Simulation summary

| crystal | space group | functional | Θ_D (elastic) [K] |
|---|---|---|---|
| Hf1 N6 Nb2 Ti2 Zr1 | Amm2 | SevenNet-l3i5 (machine-learned potential) | 554.3 |
| Cl3 F1 Rb1 Sb1 | P1 | DFT-PBEsol | 115.3 |
| AlBiSe2 | C2/c | MACE-MPA-0 (machine-learned potential) | 175.0 |
| Cl1 La1 O3 Se1 | P2_1/m | DFT (LDA) | 211.8 |
| Ti2MoAl intermetallic | P4/mmm | DFT-PBEsol | 441.8 |
| tantalum tungsten molybdenum arsenide (TaW2MoAs4) | Amm2 | DFT-PBEsol | 407.0 |
| In3PAsN | Imm2 | PET-MAD-S 1.6 (machine-learned potential) | 286.4 |
| TaMo2 intermetallic | Cmcm | DFT-PBEsol | 394.4 |
| Cu2 Se2 Si1 Sr1 Te2 | C2 | DFT-PBEsol | 204.1 |
| CsK4F5 | C2/m | PET-MAD-S 1.6+D3(BJ) (machine-learned potential) | 269.1 |
| Li3AuSe2 | R-3c | DFT-PBEsol | 216.3 |
| Cs2CdBr | Cmcm | PET-MAD-S 1.6 (machine-learned potential) | 103.0 |